formula, space group, case, theory, remark, result, observed
2H-WS2, P63/mmc, Sb on W's site, hybrid DFT (HSE06), this method missed its lab check, (0/−) acceptor level above the valence band 0.26 eV; (0/−) acceptor level below the conduction band 1.33 eV, -
cubic yttrium(III) oxide, Ia-3, point defect Cl_O, hybrid DFT (HSE06), a lower state may be missing; the host's gap may be too narrow; this method missed its lab check, (+/0) donor level above the valence band 4.87 eV; (+/0) donor level below the conduction band 0.78 eV, -
beta-trisilicon tetranitride, P6_3/m, "point defect Si_i, overall spin moment 0 μB when the defect charge is -2, 1 μB when it is -3", DFT (r2SCAN), this method missed its lab check, (2−/3−) triple acceptor level above the valence band 4.25 eV; (2−/3−) triple acceptor level below the conduction band 0.74 eV, -
ZrO2, P42/nmc, W on Zr's site, DD-RSH-CAM, "spin-orbit coupling matters here, and is left out; less sure for a partly filled d or f shell", (2+/+) double donor level above the valence band 3.96 eV; (2+/+) double donor level below the conduction band 2.70 eV; (+/0) donor level above the valence band 4.43 eV; (+/0) donor level below the conduction band 2.23 eV; (0/4−) transition level above the valence band 5.71 eV; (0/4−) transition level below the conduction band 0.95 eV, -
4H-SiC, P63mc, "Be on Si's site, on the hexagonal site of Si, net spin 2 μB at charge 0 and 1 μB at charge -1", HISS, the spin is unsure; this method missed its lab check, (0/−) acceptor level above the valence band 0.56 eV; (0/−) acceptor level below the conduction band 3.12 eV, "SiC (6H, P63mc): defect level above the valence band 420 meV, or 0.42 eV (for Be, 300 to 1000 K, acceptor, Hall data), defect level above the valence band 0.6 eV (for Be, acceptor, one of several levels listed)"
free-standing 2H-MoS2 monolayer with an adsorbed Br atom, -, -, r2SCAN+rVV10 with spin–orbit coupling, such values missed their lab check, (+/0) donor level above the valence band 0.12 eV; (+/0) donor level below the conduction band 1.61 eV; CTL (+1/0) w.r.t. vacuum -6.01 eV; (0/−) acceptor level above the valence band 1.24 eV; (0/−) acceptor level below the conduction band 0.49 eV; CTL (0/-1) w.r.t. vacuum -4.88 eV, -
zinc blende Si0.5Ge0.5, -, "point defect Fe_Si, chemically ordered alloy, total spin moment of 4 μ_B in the 0 charge state and 5 μ_B in the -1 charge state", DD-r2SCAN, the spin is unsure, (0/−) acceptor level above the valence band 0.23 eV; (0/−) acceptor level below the conduction band 0.87 eV, -
Mo-substitutional Ir in freestanding ML 2H-MoSe2, -, -, dielectric-dependent range-separated hybrid r2SCAN, the defect holds the carrier little better than the perfect sheet does; such values missed their lab check, (−/2−) double acceptor level above the valence band 2.62 eV; (−/2−) double acceptor level below the conduction band -0.18 eV; CTL (-1/-2) w.r.t. vacuum -3.37 eV, -
fluorite calcium difluoride, -, "point defect V_F, most stable geometry for each charge state", hybrid DFT (HSE06), not checked against measurements, (0/−) acceptor level above the valence band 8.49 eV; rate of change with pressure of E_T − E_V for the (0/-1) level 53 meV/GPa; pressure coefficient of the depth of the (0/-1) charge transition level below the conduction band edge 23 meV/GPa, -
zinc blende boron nitride, -, point defect Na_B, r2SCAN with HSE06 band edges + a polaron self-interaction correction, the host's gap may be too narrow, (−/2−) double acceptor level above the valence band 2.85 eV; (−/2−) double acceptor level below the conduction band 2.94 eV, -
free-standing 1T-SnS2 ML with CH in place of one S atom, -, -, dielectric-dependent range-separated hybrid r2SCAN, such values missed their lab check, (+/−) transition level above the valence band 1.67 eV; (+/−) transition level below the conduction band 1.92 eV; CTL (+1/-1) w.r.t. vacuum -6.36 eV, -
W-substitutional Cd in freestanding ML 2H-WSe2, -, -, rev-vdW-DF2, such values missed their lab check, (+/0) donor level above the valence band 0.03 eV; (+/0) donor level below the conduction band 1.57 eV; CTL (+1/0) w.r.t. vacuum -5.28 eV; (0/−) acceptor level above the valence band 0.88 eV; (0/−) acceptor level below the conduction band 0.72 eV; CTL (0/-1) w.r.t. vacuum -4.43 eV, -
monoclinic HfO2, P21/c, "C on O's site, on the O site with 4 Hf neighbours at a mean 2.20 Å, net spin 1 μB at charge +1 and 0 μB at charge 0, in a metastable form at charge +1", DFT (r2SCAN), one charge is never the lowest (negative U); the spin is unsure; this method missed its lab check, (+/0) donor level above the valence band 2.09 eV; (+/0) donor level below the conduction band 2.50 eV, -
wurtzite AlN, P63mc, "B on Al's site next to Li on Al's site, in its lowest form at each charge", DFT (r2SCAN), not checked against measurements, (−/2−) double acceptor level above the valence band 1.55 eV; rate of change with pressure of E_T − E_V for the (-1/-2) level 0 meV/GPa; pressure coefficient of the depth of the (-1/-2) charge transition level below the conduction band edge 42 meV/GPa, -
IGZO, R3m, point defect Bi_Zn, r2SCAN with HSE06 band edges + a hydrogenic model with r2SCAN's band mass, "spin-orbit coupling matters here, and is left out; the host's gap may be too narrow", (+/0) donor level above the valence band 3.00 eV; (+/0) donor level below the conduction band 0.03 eV, -
sinoite (disilicon dinitride oxide), -, point defect Fe_i, G₀W₀@r2SCAN + r2SCAN relaxation energies, a lower state may be missing; less sure for a partly filled d or f shell; the host's gap may be too narrow; not converged with the cell's size; not checked against measurements, (−/2−) double acceptor level above the valence band 6.13 eV, -